Simulation summary

[r²SCAN+U] Cu3MgSi4O12 (space group P-1): mass density = 4.01 g/cm^3, energy above the lowest-energy combination of other phases = 29 meV per atom
[r2SCAN] Ti8Co2CuC8 (space group Cmme): largest atom-resolved magnetic moment = 1.66 μ_B, magnetization = 0.00 T, magnitude of the spin polarization at the Fermi level = 0.00 %, energy change from FM to the most stable non-FM ordering = -4 meV per magnetic atom
[r2SCAN] Nb15Al3Sn2 (space group R32): mass density = 7.92 g/cm^3, energy above the lowest-energy combination of other phases = 23 meV per atom, cohesive energy per atom = 5.91 eV atom⁻¹, electronic density of states at the Fermi level N(EF) = 1.45 per eV per atom
[r2SCAN] Al2IrO5 (space group C2/c): mean atomic volume = 9.3 Å³ per atom
[PBEsol] Mo12Fe12C5 (space group F-43m): mean atomic volume = 11.3 Å³ per atom
[r2SCAN] InMo3N5 (space group Cmcm): E_form = -0.17 eV atom⁻¹
[HSE06] NaBiO2 (space group C2/c): calculated min. direct gap = 1.97 eV
[r²SCAN+U] YIG (YIG): largest atom-resolved magnetic moment = 3.98 μ_B, magnetization = 0.24 T, energy change from FM to the most stable non-FM ordering = -191 meV per magnetic atom [observed: ordered moment = 3.75 μB (garnet, for Fe, octahedral (a) site, polarized neutron diffraction), saturation magnetisation = 0.175 T (garnet, nominal value)]
[r²SCAN+U] inverse trirutile Cr2WO6 (space group P42/mnm): mass density = 6.81 g/cm^3, energy above the lowest-energy combination of other phases = -19 meV per atom [observed: density = 6680 kg/m³]
[r2SCAN] ScMn2Si (space group C2): bulk modulus B = 90 GPa
[r2SCAN] LiMnAl2 (space group Fm-3m), (210)-oriented surface: γ_surf = 1.35 J m-2
[r²SCAN+rVV10] Se4Br2 (space group C2): net spin moment = 0.00 μB/atom